Simulation summary

## InGaZnO4 (amorphous, low density, 4.75 g/cm³), O atom (bonded to 2 In and 2 Zn at 1.98 to 2.16 Å), sample 6, generated by quenching, no defect introduced
HSE06 on r2SCAN geometries results
remark: such values missed their lab check; a learned potential made the glass
¹⁷O quadrupole coupling constant (C_Q): 2.23 MHz

## amorphous In-Ga-Zn oxide (In:Ga:Zn = 1:3:6), O atom (bonded to 1 In and 3 Zn at 1.93 to 2.19 Å), defect-free, quenched sample 4
r²SCAN results
remark: such values missed their lab check; a learned potential made the glass
¹⁷O quadrupole coupling constant (C_Q): -1.81 MHz
quadrupolar asymmetry: 0.79

## amorphous In-Ga-Zn-O (In:Ga:Zn = 4:2:3), O atom (bonded to 1 In and 2 Ga; 3.78 Å from the defect) at an O vacancy holding two H (charge 0; as two H on metals; the missing O was bonded to 3 In; nearest metals In at 2.0 Å, In at 2.2 Å, In at 2.3 Å, Ga at 3.0 Å and Zn at 3.1 Å)
LAK on r2SCAN geometries results
remark: such values missed their lab check; a learned potential made the glass
¹⁷O quadrupole coupling constant (C_Q): 4.75 MHz

## amorphous In-Ga-Zn-O (In:Ga:Zn = 2:1:1), O atom (bonded to 3 Ga at 1.86 to 1.97 Å), sample 2, generated by quenching, no defect introduced
HSE06 on r2SCAN geometries results
remark: such values missed their lab check; a learned potential made the glass
¹⁷O quadrupole coupling constant (C_Q): 5.09 MHz